Ir(CH$_{2}$CHCH$_{2}$)$_{3}$(a) → Ir(CH$_{2}$CHCH$_{2}$)$_{2}$(a) + CH$_{2}$CHCH$_{2}$(a) on the iridium (211) surface by rev-vdW-DF2 => Ir-C bond length in the transition state (breaking bond) 2.38 angstrom, TS imaginary mode frequency with a frozen slab (absolute value) 127 1/cm, net QTAIM charge on the adsorbate in the transition state -0.26 e, ZPE difference between transition state and initial state -0.03 eV